Computed values

PET-OMat-S (machine-learned potential) run on Ba4Zn6TlInSn8 (I-42m) finished: G_VRH = 15.59 GPa, Hill-averaged Young's modulus = 41.33 GPa, elastic stiffness coefficient c11 = 61.57 GPa, elastic stiffness coefficient c12 = 27.12 GPa, elastic stiffness coefficient c13 = 29.52 GPa, elastic stiffness coefficient c33 = 60.37 GPa
GGA-PBEsol run on MgY2FeO6 (C2/m, monoclinic), at 6 gigapascals finished: DOS within ~0.2 eV of E_F = 0.514 states/eV per atom, spin polarization near the Fermi level = -100 %, maximum local spin moment = 1.666 μ_B